Compound & Symmetry & Case & Theory & Work function [eV] \\
\hline
Au3SnP7 & P21/m & (010) surface, ending in Au over 2 P & r²SCAN & 5.52 \\
Sc3Rh4Cu & R-3m & (10-11) surface, ending in Rh over Sc, Rh, Sc, Rh and Sc & r²SCAN & 3.71 \\